Calculations on an O atom (of a hydroxyl; neighbours In at 2.15 Å (which has 5 O), Zn at 2.30 Å (5 O), In at 2.42 Å (5 O); H at 0.974 Å; 0.97 Å from the defect) at interstitial H (charge +1; as a hydroxyl; nearest metals Zn at 2.6 Å, In at 2.6 Å, In at 2.7 Å, Zn at 2.9 Å and Ga at 3.2 Å) in InGaZnO4 quenched into the amorphous state at 270 K ps⁻¹ (1 eV broadening, energy scale calibrated to ZnO's measured peak) with LAK with a full core hole on r2SCAN geometries (remark: not checked against measurements; a learned potential made the glass; includes a lasting rearrangement of the glass) yield an O K-edge XANES peak height (absolute cross section, peak 1 of 2) of 1.37 Mb and a maximum cross-section σ_max of O K-edge absorption peak 2 of 2 of 0.81 Mb. Calculations on the complex formed by carbon incorporated on the arsenic sublattice and carbon incorporated on the arsenic sublattice in cubic boron arsenide [F-43m] (charge 0, atom: C with 4 B at 1.59 to 1.79 Å, part of the defect) with r2SCAN ΔSCF (remark: such values missed their lab check; one k-point can split like atoms by about 0.3 eV) yield a C 1s binding energy minus that of carbon substituting for arsenic in charge state -1 of 0.53 eV, an initial-state contribution to the C 1s core-level shift relative to substitutional C on the As site in charge state -1 of 0.50 eV and a C 1s XPS shift due to final-state effects (referenced to carbon substituting for arsenic in the -1 charge state) of 0.03 eV. With B2GP-PLYP-D3(BJ)//ωB97X-D3(BJ), we obtain for the gas-phase dissociative electron attachment e⁻ + Zr(NHMe)(NMe2)3 → Zr(NHMe)(NMe2)2 + NMe2⁻ (remark: not checked against measurements) a thermodynamic threshold energy at 0 K of 3.37 eV. With RPBE on r2SCAN geometries, we obtain for potassium incorporated on the niobium sublattice in Nb2N (diniobium nitride) [P-31m] (remark: not checked against measurements) a solution energy of K relative to bulk K and bulk Nb of 5.44 eV. With DFT-HSE06, we obtain for the phosphorus–vacancy pair (E center) in α-germanium (net spin 1 μB at charge 0 and 0 μB at charge -1) (remark: the spin is unsure; depends on the cell's size; from an extrapolated curve; such barriers missed their lab check, and real ones can be far lower) a classical barrier for hole capture at charge state -1 (configuration-coordinate diagram) of 0.05 eV. With PBE0-D3(BJ)//ωB97X-D3(BJ), we obtain for the abstraction reaction SiCl(CH3)3 + Br → SiCl(CH2)(CH3)2 + HBr in the gas phase (remark: the same calculation in ωB97M-V missed its lab check on activation energies; the saddle lies below the separated products; a lower saddle may exist) an enthalpy barrier at 298 K with respect to the free reactants on the doublet potential energy surface of 38.1 kJ mol⁻¹. With r2SCAN molecular dynamics, we obtain for the recoil ejection of OH from the surface of rearranged form of bare monoclinic HfO2(001), then modified (added HCl: 0.9 per nm²) (kick along the outward normal to the group OH as a whole, which has 2 O-Hf bonds to the surface and whose O lies 0.94 Å below the highest atom, 1.06 nm² cell at 0 K) (remark: not checked against measurements; may be off, as the trajectory didn't conserve energy well; the threshold for a recoil of one of its atoms alone could be quite different) a threshold energy for recoil ejection of 7.51 eV and a ratio of threshold recoil energy to frozen-atom removal energy of 1.19. With DD-PBE0 on HSE06 geometries, we obtain for the complex formed by silicon incorporated on the aluminum sublattice and scandium incorporated on the aluminum sublattice in 2H-aluminum nitride (charge 0, spin 1/2, about C1 symmetry) a summed spin population Σρ(Al) of 0.35 electrons, a summed spin population Σρ(N) of 0.27 electrons, a summed spin population Σρ(Sc) of 0.36 electrons and a summed spin population Σρ(Si) of 0.01 electrons.